DFT results

Task: estimate the WC result for Zr6TiBi2 [P-62m].
Answer: D(E) averaged from about 0.4 eV below to about 0.4 eV above E_F 0.850 states/eV per atom

Task: estimate the rMS-RPBEl result for Mg3Y3Pt2Cu [No. 157].
Answer: D(E) averaged from about 0.4 eV below to about 0.4 eV above E_F 0.717 states/eV per atom

Q: What does r²SCAN give for IrCoGa2 [P4/mmm]?
A: The D(E) averaged from about 0.4 eV below to about 0.4 eV above E_F is 0.298 states/eV per atom, the spin polarization near the Fermi level is 16.83 % and the maximum local spin moment is 0.842 μB.

Q: What does PBEsol give for a neutral Ga vacancy (V_Ga) in Mg5Ga4Al4 [No. 2] (26-atom simulation cell)?
A: The D(E) averaged from about 0.4 eV below to about 0.4 eV above E_F is 0.413 states/eV per atom.

Task: estimate the HSE06 result for a S-on-C substitution (S_C) (site 1 of 4) in Hf5ZrC4N2 [No. 156] (1-in-16 replacement).
Answer: D(E) averaged from about 0.4 eV below to about 0.4 eV above E_F 0.161 states/eV per atom

Q: What does r2SCAN+rVV10 give for Ta4WCr [No. 123]?
A: The D(E) averaged from about 0.4 eV below to about 0.4 eV above E_F is 0.995 states/eV per atom.

Task: estimate the PBEsol result for La5Sn2Ge [No. 55].
Answer: D(E) averaged from about 0.4 eV below to about 0.4 eV above E_F 1.004 states/eV per atom

Task: estimate the PBEsol result for Zr2TaC2 [No. 15].
Answer: D(E) averaged from about 0.4 eV below to about 0.4 eV above E_F 0.405 states/eV per atom

Task: estimate the HSE06 result for a neutral W vacancy (V_W) (site 3 of 7) in Ta4NbW11 [No. 115] (32-atom simulation cell).
Answer: D(E) averaged from about 0.4 eV below to about 0.4 eV above E_F 0.473 states/eV per atom

Q: What does WC give for TiS (titanium monosulphide) [No. 194]?
A: The D(E) averaged from about 0.4 eV below to about 0.4 eV above E_F is 0.628 states/eV per atom.

Task: estimate the HISS result for a Nb-on-Ti substitution (Nb_Ti) (site 4 of 8) in Ti8Al2C3N3 [No. 156] (12.5% Nb doping).
Answer: D(E) averaged from about 0.4 eV below to about 0.4 eV above E_F 0.256 states/eV per atom

Q: What does r2SCAN-L give for Ag substituting for Mg (13-fold site) in Mg2Hf2Pt3 [R3m] (1 in 8) (remark: doubtful)?
A: The D(E) averaged from about 0.4 eV below to about 0.4 eV above E_F is 0.415 states/eV per atom.

Task: estimate the PBEsol result for a neutral Sb vacancy (site 2 of 2) in Ba8Sb5Te [I-4] (28-atom cell) (remark: doubtful: the average over energy may be far from the value at the Fermi level itself, and can even change the other way).
Answer: D(E) averaged from about 0.4 eV below to about 0.4 eV above E_F 0.132 states/eV per atom

Q: What does vdW-DF-cx give for a Cd-on-Co substitution (Cd_Co) in Co3Si [No. 194] (1-in-18 replacement)?
A: The D(E) averaged from about 0.4 eV below to about 0.4 eV above E_F is 1.371 states/eV per atom.

Task: estimate the r2SCAN+D3(BJ) result for an Al-on-Ge substitution (Al_Ge) (site 1 of 2) in ordered Y4Ge2.5Sn0.5 [No. 82] (20% Al doping).
Answer: D(E) averaged from about 0.4 eV below to about 0.4 eV above E_F 0.458 states/eV per atom

Q: What does PBEsol give for a Sn-on-Ga substitution (Sn_Ga) in HfZr2Ga2 [No. 127] (1-in-12 replacement)?
A: The D(E) averaged from about 0.4 eV below to about 0.4 eV above E_F is 0.979 states/eV per atom.

Q: What does HSE03 give for Ba4MgIn [No. 123]?
A: The D(E) averaged from about 0.4 eV below to about 0.4 eV above E_F is 0.912 states/eV per atom.

Q: What does LDA give for HfCo2 [No. 227]?
A: The D(E) averaged from about 0.4 eV below to about 0.4 eV above E_F is 1.278 states/eV per atom.

Q: What does PBEsol give for a neutral Ga-on-Hf antisite defect (Ga_Hf) in Hf2Mn3Ga [No. 166] (24-atom simulation cell)?
A: The D(E) averaged from about 0.4 eV below to about 0.4 eV above E_F is 1.059 states/eV per atom.

Q: What does PBEsol give for Ca4GaP [P4/mmm]?
A: The D(E) averaged from about 0.4 eV below to about 0.4 eV above E_F is 0.505 states/eV per atom.

Q: What does PBEsol give for an Y-on-Ca substitution (Y_Ca) (next to 4 Ca and 12 Pt) in Ca3LaPt8 [No. 8] (1-in-9 replacement)?
A: The D(E) averaged from about 0.4 eV below to about 0.4 eV above E_F is 0.593 states/eV per atom.

Task: estimate the r2SCAN+SOC result for a Hg-on-Zn substitution (Hg_Zn) in Ir3Zn2 [No. 166] (1-in-14 replacement).
Answer: D(E) averaged from about 0.4 eV below to about 0.4 eV above E_F 0.623 states/eV per atom

Task: estimate the r²SCAN result for a neutral B interstitial defect (B_i) in Pt5Cu6 [No. 1] (33-atom simulation cell).
Answer: D(E) averaged from about 0.4 eV below to about 0.4 eV above E_F 0.541 states/eV per atom

Task: estimate the HSE06 result for an Au-on-Rh substitution (Au_Rh) (site 1 of 3) in IrRh5Pt4 [No. 123] (20% Au doping).
Answer: D(E) averaged from about 0.4 eV below to about 0.4 eV above E_F 0.855 states/eV per atom